Simulation summary

compound & system & functional & remark & result \\
\hline
isolated neutral Zn–Ag diatomic system & energies in the center-of-mass system, collision at zero impact parameter, lowest state found & scalar-relativistic LDA & not checked against measurements & internuclear separation at closest approach for E = 1000 eV 0.618 Å; internuclear separation at closest approach for E = 3000 eV 0.4478 Å \\
non-crystalline InGaZnO$_4$ carrying 6.9 OH per nm² of surface & surface Zn atom (bonded to 3 O, and to Cl of the adsorbate; 3.3 Å below the adsorbate-free surface's top heavy atom) beside reacted GaCl3 (split into Cl2Ga (on O) and Cl (on Zn)), coverage = 0.86/nm2 & r²SCAN ΔSCF on r²SCAN+rVV10 geometries & its lab check passed, but had no case like this; one small patch, and a learned potential made the glass; the surface is metastable, as it has a lower form; its calibration, in a metal, may not carry over; other products may be lower & Zn 2p3/2 binding energy (referenced to the vacuum level of the adsorbate-free surface, calibrated to one measured line) 1026.11 eV \\
polar orthorhombic (Pca21) ZrO2 with Gd on 6.25% of the cation sites and compensating vacancies on 1.56% of the O sites & (001) film at +3% biaxial strain, one quasi-random Zr30Gd2O63 cell, uniform polarization reversal through the tetragonal structure & HSE06 on r²SCAN+rVV10 geometries & not checked against measurements; the path passes a structure below both polar states; the tetragonal structure is no minimum here, so the path may pass by others & activation barrier for ferroelectric switching 5.8 meV per formula unit \\
elementary step NH* + O* → OH* + N* on NiSi$_2$(111) with Si termination & - & harmonic transition-state theory on rev-vdW-DF2 & this method missed its lab check on barriers; a lower minimum lies just before the saddle & log10 of the forward rate constant in s⁻¹ at 200 °C, per site at unit coverages 13.0; log10 of the forward rate constant in s⁻¹ at 300 °C, per site at unit coverages 13.1; log10 of the forward rate constant in s⁻¹ at 400 °C, per site at unit coverages 13.1 \\
gas-phase ligand exchange between WF$_6$ and Si$_2$H$_6$ to form WHF$_5$ and SiH$_3$SiH$_2$F & - & transition-state theory with Eckart tunneling on ωB97M-V//ωB97X-D3(BJ) & not checked against measurements & log₁₀ of the rate coefficient in cm³ molecule⁻¹ s⁻¹ at 100 °C in the high-pressure limit -29.8; log₁₀ of the rate coefficient in cm³ molecule⁻¹ s⁻¹ at 200 °C in the high-pressure limit -26.5; log₁₀ of the rate coefficient in cm³ molecule⁻¹ s⁻¹ at 300 °C in the high-pressure limit -24.3; log₁₀ of the rate coefficient in cm³ molecule⁻¹ s⁻¹ at 400 °C in the high-pressure limit -22.7 \\
CH$_2$CHCH$_2$ adlayer on the Co/Si-terminated CoSi$_2$(110) surface & 1.21 nm² surface supercell & rev-vdW-DF2 & - & eΦ at an adsorbate coverage of 7.4 per nm² 3.76 eV; average net Bader charge on each adsorbate at 7.4 nm^-2 -0.71 e \\
CrB-type BV & - & optB88-vdW//rev-vdW-DF2 & not checked against measurements & Δ$_f$G at T = 200 °C within the harmonic approximation -0.783 eV atom⁻¹; Δ$_f$G at T = 300 °C within the harmonic approximation -0.776 eV atom⁻¹; Δ$_f$G at T = 400 °C within the harmonic approximation -0.769 eV atom⁻¹ \\
reaction cyclo[C(CH3)(O)CHCHCHCH]* → (MeCp)* + O* on Ir(111) & - & rev-vdW-DF2 & this method missed its lab check & transition-state energy relative to the adsorbed reactant 0.90 eV \\
Al atom adsorbed on the surface of a freestanding 1T-HfSe$_2$ monolayer & - & rev-vdW-DF2 & depends on the cell's size; not checked against measurements & formation energy of the neutral defect relative to bulk fcc Al 0.91 eV \\
monoclinic HfO$_2$ & interstitial C ($\mathrm{C_{i}}$), total magnetic moment 1 μB for q = +3 and 0 μB for q = +2, metastable configuration at q = +2 & HISS & one charge is never the lowest (negative U); the host also self-traps holes; such barriers missed their lab check, and real ones can be far lower & classical hole-capture energy barrier from the crossing of the configuration-coordinate curves, initial charge +2 0.14 eV; hole capture barrier from Marcus theory (initial charge state +2) 0.12 eV \\
c-Si & In–vacancy pair ($\mathrm{In_{Si}}$–$\mathrm{V_{Si}}$), ground-state configuration in each charge state & HSE06 & - & Ω$_{rel}$ at q = 0 -12.0 Å³; lower bound over defect orientations of the formation energy change per unit tensile biaxial strain in the (001) plane, defect charge 0 84 meV/%; (dE_f/dε_∥)_max over orientations, (001) biaxial strain, tension positive, q = 0 110 meV/%; dE_f/dε for uniaxial stress ∥ [110] (ε > 0 in tension, q = 0, min. over orientations) -26 meV/%; strain derivative of the defect formation energy for uniaxial stress along [110] (tensile strain positive), charge state 0, maximum over defect orientations 104 meV/% \\
N adsorbed on a freestanding phosphorene monolayer & - & dielectric-dependent range-separated hybrid r²SCAN & - & charge state with the lowest formation energy at midgap E$_F$ 0.00 e; stable charge state, max. 1 e; lowest stable charge state -1 e \\
a-GeO$_2$ & reaction Ge-O + H2O → Ge-OH + H-O of one molecule with one Ge-O bond, at a representative 1.75 Å Ge–O bond, attacked Ge coordinated by 4 O, leaving O by 2 Ge, Ge–O–Ge angle 132°, before adsorption of the molecule & r²SCAN+rVV10 & a learned potential made the glass & attacked-Ge Bader charge 2.50 e; net Bader charge on the departing O -1.26 e \\
the gas-phase dissociative ionization e⁻ + AlH3(OH2) → AlH3 + H2O⁺ + 2 e⁻ & - & PBE0-D3(BJ)//ωB97X-D3(BJ) & not checked against measurements & thermochemical threshold at 0 K 13.16 eV \\
SiO$_2$ film on the Si(001) substrate in model 3 & Si atom (bonded to 3 O at 1.62 to 1.64 Å and 1 Si at 2.43 Å; 5.8 Å from the defect's centre; 1.4 Å into the amorphous SiO2 from the interface) at a regular Si-Si bond with added H (charge +1; 1.1 Å into the Si from the interface) in a stack & HSE06 ΔSCF & atoms' shifts narrowly missed their lab check; one small model of the interface; the named bond stays whole, and another breaks; the frozen core made Si's shifts 12% too large in test molecules; includes this model's interface dipole & Si 2p binding energy minus its mean over interior atoms of the silicon without the defect 3.34 eV \\
V_O near the Si$_4$O$_5$N$_2$/Si(001) interface & 0.3 Å into the amorphous Si4O5N2 from interface 1, total charge 0, reaction: Si-Si + NH3 → Si-NH2 + H-Si & HSE06 & one path at one site in one model; an end point may not be fully relaxed; more than one step, with one saddle converged; the path dips below its start; not checked against measurements & E$_a$ (forward) 2.07 eV \\
the gas-phase dissociative electron attachment e⁻ + Ge(OH)(dmap) → Ge(dmap)⁻ (rearranged) + OH & dmap: 1-dimethylamino-2-propoxo & ωB97M-V//ωB97X-D3(BJ) & not checked against measurements & thermochemical threshold at 0 K 4.40 eV \\
dissociation of adsorbed CH$_3$O into adsorbed HCHO and an adsorbed H atom on Si-terminated IrSi(011) (axes b < a < c) & - & optB88-vdW//rev-vdW-DF2 & not checked against measurements & reaction energy at infinite separation of the adsorbed species 0.50 eV \\
5-layer stack of WS2 in AbA CaC AbA CaC AcA stacking & stacking written from the bottom layer up, anion sites capitalized & optB86b-vdW & not checked against measurements & ⟨φ⟩_2 − ⟨φ⟩_1 (layer averages of the electrostatic potential at the atoms, numbered from the lowest layer) 63.9 mV; ⟨φ⟩_3 − ⟨φ⟩_2 (layer averages of the electrostatic potential at the atoms, numbered from the lowest layer) -56.2 mV; ⟨φ⟩_4 − ⟨φ⟩_3 (layer averages of the electrostatic potential at the atoms, numbered from the lowest layer) 56.0 mV; ⟨φ⟩_5 − ⟨φ⟩_4 (layer averages of the electrostatic potential at the atoms, numbered from the lowest layer) -7.3 mV \\
[Zn(C$_6$H$_4$O$_2$)(OH)(H$_2$O)]⁻ dissolved in water & distorted tetrahedral, singlet, ligand bound by 2 phenolic O; ligand, in any protonation state: catecholate & ωB97M-V/SMD//B3LYP-D4 with no outer waters & - & net atomic charge of zinc from intrinsic atomic orbitals 1.53 e; intrinsic atomic orbital charge on the catecholate ligand -1.76 e; q$_{IAO}$(H2O ligand) 0.05 e; OH ligand charge (IAO) -0.83 e; IAO charge on the most positive H 0.434 e \\
a-In–Ga–Zn–O with cation ratio In:Ga:Zn = 4:2:3 & O atom (bonded to 1 In, 1 Ga and 1 Zn; 3.99 Å from the defect) at an O vacancy holding one H (charge +1; as H on metal; the missing O was bonded to 3 In and 1 Zn; nearest metals In at 1.9 Å, Zn at 2.0 Å, In at 2.5 Å, In at 3.1 Å and Zn at 3.5 Å) & r²SCAN & such values missed their lab check; a learned potential made the glass & ¹⁷O quadrupolar coupling constant C_Q 4.21 MHz; quadrupole asymmetry parameter η 0.46 \\
pre-reaction adduct of Mo(CO)5 and Si(OH)(OSiH3)3 on the gas-phase pathway to MoH(OSi(OSiH3)3)(CO)5 & singlet; second reactant: a molecular model of a lone silanol; surface modeled: silica & ωB97M-V//ωB97X-D3(BJ) & not checked against measurements & enthalpy relative to the separated reactants at 298 K -90.2 kJ/mol \\
bare copper(111) & reaction MoCl5 → MoCl4* + Cl* at a full inhibitor layer of 3-hexyne (bound by hexyne → C6H9* + ½ H2; 2.7 per nm²), less one molecule per cell,, 1.48 nm² surface unit cell & r²SCAN+rVV10 & not checked against measurements; an unconfirmed saddle; the inhibitors move aside, over an unknown barrier & saddle-point energy relative to the isolated reactants -3.52 eV; E$_a$ from the adsorbed state 0.21 eV; change in transition-state energy on inhibition, inhibited minus uninhibited, most favourable site on each surface 0.05 eV \\
reaction SiHCl$_2$(a) → SiHCl(a) + Cl(a) on RhSi(011) in the MnP structure with Si termination (axes b < a < c) & - & rev-vdW-DF2 & not checked against measurements & reaction energy at infinite separation of the adsorbed species -0.26 eV \\